We ran r2SCAN+D3(BJ) on rhombohedral Zr$_{3}$Se$_{5}$Te in R3 (-3% (0001) biaxial strain) and found that its strain normal to the (0001) plane is 1.280 %. We ran PBEsol on trigonal Zn$_{3}$PrBi$_{2}$ in P-3m1 (+3.6% (0001) biaxial strain) and found that its strain normal to the (0001) plane is -2.460 %. We ran PBEsol on rhombohedral ScHf$_{2}$Fe$_{9}$ in R-3m (+3% (0001) biaxial strain) and found that its strain normal to the (0001) plane is -2.153 %. When CsMnBr3 in P63/mmc (-2% biaxial strain in the (0001) plane) is calculated with PBEsol (remark: not the ground state), the strain normal to the (0001) plane is 0.638 %.